DFT results

crystal, symmetry, method, remark, alloy formation enthalpy from the P4/mmm parent compounds NbVMn2 and TaVMn2 [meV atom⁻¹]
Mn6V3Nb2Ta, Cmmm, AM05, doubtful: it includes the strain energy of another functional's geometry, 0.760